Task: estimate the r2SCAN result for AuRbH2S2 [Pm, #6] (remark: doubtful).
Answer: directional harmonic mean hole mass ⟨1/mh*⟩⁻¹ 1.902 m_e

Task: estimate the r2SCAN result for CoLa2MgC [P4/mmm, #123] (at 4 GPa).
Answer: density of states N(E) averaged over approximately EF ± 0.2 eV 0.663 states/eV per atom